{"formula": "GaSb", "sg": "F-43m", "case": "in biaxial tension in (100), equal strains in the plane, free along its normal", "xc": "DFT (PBEsol)", "mean in-plane true stress σ_∥ (biaxial ε = 0.8%) [GPa]": 0.65, "mean in-plane true stress σ_∥ (biaxial ε = 2%) [GPa]": 1.56, "mean in-plane true stress σ_∥ (biaxial ε = 4%) [GPa]": 2.88, "mean in-plane true stress σ_∥ (biaxial ε = 6%) [GPa]": 3.97, "mean in-plane true stress σ_∥ (biaxial ε = 8%) [GPa]": 4.84, "mean in-plane true stress σ_∥ (biaxial ε = 10%) [GPa]": 5.45}
{"formula": "ZnO", "sg": "P63mc", "case": "wurtzite structure, in biaxial tension in (11-20), equal strains in the plane, free along its normal", "xc": "DFT (PBEsol)", "mean in-plane true stress σ_∥ (biaxial ε = 16%) [GPa]": 17.9}
{"formula": "CoAl (cobalt monoaluminide)", "sg": "Pm-3m", "case": "biaxial tension, ε_xx = ε_yy, σ_zz = 0, z ⊥ (100)", "xc": "DFT (r2SCAN)", "remark": "run without spin, though a magnetic state lies lower at the highest stress; past the first instability in r2SCAN", "mean in-plane true stress σ_∥ (biaxial ε = 18%) [GPa]": 35.6, "mean in-plane true stress σ_∥ (biaxial ε = 20%) [GPa]": 35.8, "mean in-plane true stress σ_∥ (biaxial ε = 22%) [GPa]": 35.2, "mean in-plane true stress σ_∥ (biaxial ε = 24%) [GPa]": 34.3}
{"formula": "LiTaO3 (lithium metatantalate)", "sg": "R3c", "case": "LiNbO3-type, equibiaxial tensile strain in the (11-20) plane, relaxed along the plane normal", "xc": "RPBE", "remark": "the structure may change to another form before the highest stress; past the first instability in r2SCAN", "mean in-plane true stress σ_∥ (biaxial ε = 8.2%) [GPa]": 9.58, "mean in-plane true stress σ_∥ (biaxial ε = 8.5%) [GPa]": 9.56, "mean in-plane true stress σ_∥ (biaxial ε = 9%) [GPa]": 9.71, "mean in-plane true stress σ_∥ (biaxial ε = 10%) [GPa]": 10.1, "mean in-plane true stress σ_∥ (biaxial ε = 12%) [GPa]": 11.0, "mean in-plane true stress σ_∥ (biaxial ε = 12.9%) [GPa]": 11.3}